Simulation summary

formula & space group & system & functional & remark & result \\
\hline
α-Al2O3 & R-3c & C on O's site next to Si on Al's site & r²SCAN & the host may rearrange around C_O–Si_Al(+7); C_O–Si_Al(+7) may not be converged & metastable transition level above valence band (+7/+6) 0.37 eV \\
orthorhombic AgPS & Pnma & Cl on the S site & DD-RSH-CAM & - & transition level above valence band (+1/-1) 0.59 eV; transition level below conduction band (+1/-1) 0.40 eV \\
Zn$_{0.889}$Mg$_{0.111}$Te & F$\bar{4}$3m & configurationally random alloy & HSE06 & - & computed band gap 2.4 eV \\
rhombohedral Ba$_3$Au$_2$ & R$\bar{3}$ & (10$\bar{1}$0) surface, Ba$_2$Au-terminated, with Au beneath & r²SCAN & - & surface energy 0.4 J/m2 \\